Computed values

Formula, System, Method, Result
Si0.5Ge0.5(100)-2×1 passivated with one hydrogen atom per dimer atom, "recoil ejection of SiH from the surface, kick 25° from the outward normal at a random open azimuth to the group SiH as a whole, which has 3 Si-Ge bonds to the surface and whose Si lies 1.47 Å below the highest atom, 1.22 nm² cell at 0 K, one trajectory after a recoil of 8.095 eV", r2SCAN molecular dynamics, SiH center-of-mass kinetic energy along the surface normal at 8.74 fs 5.58 eV; SiH center-of-mass kinetic energy along the surface normal at 16.92 fs 3.78 eV; SiH center-of-mass kinetic energy along the surface normal at 29.1 fs 1.89 eV; SiH center-of-mass kinetic energy along the surface normal at 45.59 fs 1.02 eV; SiH center-of-mass kinetic energy along the surface normal at 68.07 fs 0.46 eV; SiH center-of-mass kinetic energy along the surface normal at 100.56 fs 0.32 eV
"Si(100)-(2×1), with one NH2 and one H on each dimer, and every NH2 on the same side of the row", "recoil ejection of SiH from the surface, kick along the outward normal to the group SiH as a whole, which has 3 Si-Si bonds to the surface and whose Si lies 2.28 Å below the highest atom, 1.18 nm² cell at 0 K, one trajectory after a recoil of 9.659 eV", r2SCAN molecular dynamics, SiH center-of-mass kinetic energy along the surface normal at 6.85 fs 8.56 eV; SiH center-of-mass kinetic energy along the surface normal at 14.22 fs 6.24 eV; SiH center-of-mass kinetic energy along the surface normal at 22.77 fs 3.84 eV; SiH center-of-mass kinetic energy along the surface normal at 33.27 fs 2.61 eV; SiH center-of-mass kinetic energy along the surface normal at 46.27 fs 1.92 eV; SiH center-of-mass kinetic energy along the surface normal at 62.04 fs 1.27 eV